Calculated properties

monoclinic As$_{4}$GaGeInZn in Pc
functional: G₀W₀@r2SCAN
n-type Fermi surface complexity factor N$_{v}$*K* from G0W0: 0.9
G0W0 electron effective mass along the lightest direction: 0.05 m_e
G₀W₀ conduction-band effective mass in the heavy-mass direction: 0.05 m_e
assured G₀W₀ conduction-band complexity factor: 0.9
assured electron DOS mass m$_{de}$ from one-shot GW: 0.05 m_e